Simulation summary

[DFT (r2SCAN)] ZrB2 (space group P6/mmm), added Ga atom, having taken the site of one B, which it pushed off: μ(Ga) = 0 μB, relaxation volume = 23.6 Å3, minimum Ga-B distance = 2.04 angstrom, minimum Ga-Zr distance = 2.63 angstrom